Simulation summary

- MoWO5 (Pmma): PET-MAD-S 1.6 (machine-learned potential) (remark: without LO-TO splitting) highest optical phonon frequency at Γ 700 cm^-1
- NbAgCu4 (F-43m): BLYP average DOS within approximately ±0.2 eV of the Fermi level 0.636 states/eV per atom
- SnScBaF (P4/nmm): DFT (PBEsol) volume 26.7 Å³ per atom
- Mo4Ti (C2/m): DFT (r2SCAN) volume 15.7 Å³ per atom
- TiCo6Si5 (Cmmm), at 1.5 GPa: DFT (r2SCAN) (remark: doubtful) volume 10.8 Å³ per atom
- Pd2HfSe6 (C2/m): hybrid DFT (HSE06) calculated Eg 0.30 eV
- Ga3PtCd3Ge2 (P-62m), at 3 GPa: DFT (r2SCAN) calculated Eg 0.00 eV
- NbFe6Ir (P4/mmm): OFR2 (remark: doubtful: it includes the strain energy of another functional's geometry) formation energy from the elements -0.04 eV/atom